Calculated properties

We ran HSE06 on a copper interstitial in B-tantalum pentoxide (remark: a lower state may be missing; this method missed its lab check on levels) and found that its emission width at 300 K (hole capture at charge +1) is 0.72 eV. When Ru on Y's site in cubic Y2O3 in Ia-3 (on the 8a site with 6 O neighbours at a mean 2.28 Å) is calculated with DD-RSH-CAM, the emission width at 300 K (hole capture at charge 0) is 0.68 eV. We ran DD-RSH-CAM on a molybdenum interstitial in ordered Ga₀.₁₂₅Al₀.₈₇₅N in Cm (chemically ordered alloy) (remark: a lower state may be missing; this method missed its lab check on levels) and found that its emission width at 300 K (hole capture at charge +1) is 0.58 eV. We ran HSE06 on sodium replacing aluminum in B3 aluminum arsenide and found that its emission width at 300 K (electron capture at charge -1) is 0.30 eV. We ran DD-RSH-CAM on a lithium interstitial in cubic scandium oxide (remark: a lower state may be missing; the carriers may be the host's own; this method missed its lab check on levels) and found that its emission width at 300 K (hole capture at charge 0) is 0.74 eV. When platinum replacing indium in zinc-blende indium phosphide in F4̄3m is calculated with HSE06, the emission width at 300 K (hole capture at charge -1) is 0.23 eV. We ran HSE06 on interstitial Ta in 3R-MoS2 in R3m (remark: a lower state may be missing; a less sure level; this method missed its lab check on levels) and found that its emission width at 300 K (electron capture at charge +3) is 0.17 eV. When a sodium interstitial in boron nitride (BN) in F4̄3m is calculated with DD-RSH-CAM (remark: the carriers may be the host's own; a lower state may be missing; this method missed its lab check on levels), the emission width at 300 K (hole capture at charge 0) is 0.91 eV. We ran HSE06 on gold replacing gallium in wurtzite gallium nitride and found that its emission width at 300 K (electron capture at charge 0) is 0.42 eV. We ran HSE06 on a silver interstitial in ordered In₀.₁₂₅Al₀.₈₇₅N in Cm (chemically ordered alloy) (remark: a lower state may be missing; a charge may not be stable; this method missed its lab check on levels) and found that its emission width at 300 K (electron capture at charge +2) is 0.49 eV. We ran DD-RSH-CAM on boron replacing magnesium in rutile magnesium fluoride in P4₂/mnm (remark: this method missed its lab check on levels) and found that its emission width at 300 K (hole capture at charge 0) is 1.38 eV. When an argon interstitial in 4H-silicon carbide is calculated with DD-RSH-CAM (remark: the carriers may be the host's own; a lower state may be missing; a charge may not be stable; this method missed its lab check on levels), the emission width at 300 K (hole capture at charge 0) is 0.58 eV.